Computed values

* diamond cubic elemental silicon, substitutional manganese dopant (MnSi), neutral charge state, spin moment 3 μB, defect density 1×10²⁰ cm⁻³: PBEsol (partly with r²SCAN force constants) + T-matrix and Boltzmann transport (remark: the same calculation in r2SCAN missed its lab check; leaves out scattering by the defect's spin or reorientation; rough, as its electronic state depends on the k-points; rough, as an atom is too loosely held to be harmonic) reduction of the lattice thermal conductivity at 300 K 79 %, added thermal resistivity at 300 K 29 m K/kW
* Zn+Si co-substituted rocksalt GaN (cation-site fractions: 4.17% Zn, 4.17% Si), fully relaxed, single Ga44Zn2Si2N48 SQS: r²SCAN+rVV10 (remark: this method missed its lab check) energy relative to the wurtzite phase 881.9 meV per formula unit
* TiOsP in #189, r2SCAN-optimized geometry: LAK + Boltzmann transport with a constant mean free path (remark: the same calculation in r2SCAN missed its lab check; so anisotropic that a polycrystal's value can lie far from the mean) apparent carrier density from the size of the mean Hall coefficient at 295 K 1.43 ×10²² cm⁻³, Hall mobility at 295 K per nm of mean free path 2.78 cm²/(V s)
* p(2×2)-O/Ir(111) (0.25 ML, fcc hollow), N atom (in C4H12NSi; bonded to 2 C and Si, and to Ir of the surface) of reacted SiMe3(NMe2) (split into C4H12NSi (on Ir and O) and CH3 (on O)), at a coverage of 0.98/nm²: PBEsol ΔSCF on r²SCAN+rVV10 geometries (remark: not checked against measurements; other products may be lower) core-level N 1s binding-energy shift (relative to N bonded to 2 C and Si in gaseous SiMe3(NMe2), after adding the adsorbate-free surface's work function) 1.26 eV